DFT results

PBEsol predicts that ScGaInAlO6 (Cm) has a ΔE_mix vs. Cm Sc2InAlO6 and Cm Ga2InAlO6 of -53.15 meV/atom.